Compound & Space group & System & Method & Remark & Result \\
\hline
a-InGaZnO$_4$ (low density, 5.24 g/cc) & - & In atom (bonded to 5 O; 3.95 Å from the defect) at an O vacancy holding one H (charge +1; as H on metal; the missing O was bonded to 2 Ga and 1 Zn; nearest metals Ga at 1.7 Å, Zn at 1.8 Å, Ga at 2.8 Å, Zn at 3.4 Å and Ga at 3.7 Å) & DFT (r2SCAN) & such values missed their lab check, which had only other elements; a learned potential made the glass; the structure isn't a minimum in HSE06; includes a lasting rearrangement of the glass; the sign means little, as η is near 1 & QCC C_Q for In-115 -203 MHz; electric field gradient asymmetry parameter 0.95 \\
bixbyite In$_2$O$_3$ & Ia$\bar{3}$ & complex of Hf incorporated on the In sublattice and the In vacancy, ground-state configuration along the migration path & hybrid DFT (HSE06) & not checked against measurements & lowest principal value of the defect elastic dipole, q = -2, Fermi energy at the valence-band maximum (expansion positive) 3.1 eV; P$_2$ (principal elastic dipole components ordered P$_1$ ≤ P$_2$ ≤ P$_3$, positive = expansive), q = -2, E$_F$ = E$_{VBM}$ 4.7 eV; largest eigenvalue of the defect force-dipole tensor at charge -2, with the Fermi level at the valence band edge (positive when the defect expands the lattice) 8.9 eV \\
the reaction Ru(C2H5)Cp(CO)2* → Ru(CH3CH)Cp(CO)2* + H* on Ru(0001) precovered with 10.1 H per nm² & - & 1.59 nm² cell & r2SCAN+rVV10//rev-vdW-DF2 & the same calculation in rev-vdW-DF2 missed its lab check on clean surfaces' barriers; the search may have missed a lower arrangement of the layer; further bonds break past the saddle & E$_{TS}$ − E$_{IS}$, with the adsorbed reactant as initial state 0.35 eV; transition-state energy relative to the gas-phase reactant -2.57 eV; transition-state energy relative to that on the clean surface, both referenced to the gas phase 0.49 eV \\
(CH$_3$)$_3$CNH$_2$(a) → (CH$_3$)$_3$CNH(a) + H(a) on the Mo(321) facet & - & - & optB88-vdW//rev-vdW-DF2 & not checked against measurements & ΔE$_{rxn}$ (species adsorbed separately) -1.23 eV \\